Calculated properties

At the LDA level, Zn2GeSiN4 (Pc) shows a hole mass (harmonic mean over directions) of 0.680 m_e.